Task: estimate the DFT (PBEsol) result for Al5InGa2P2As6 (Pm).
Answer: hole mass (harmonic mean over directions) 0.302 m_e